| crystal | space group | theory | remark | result |
|---|---|---|---|---|
| NbTaInC | P-3m1 | PBEsol | without LO-TO splitting | highest-frequency Γ mode without LO–TO splitting 676 1/cm |
| CaB2O3F2 | P31m | RPA@r2SCAN | - | E_f -3.14 eV/atom |
| C4F6 | R-3m | LDA | - | computed direct band gap 6.015 eV |
| La2Y3LuO9 | P3m1 | mBJ | doubtful | hole effective mass mh* harmonically averaged over directions 2.181 m₀ |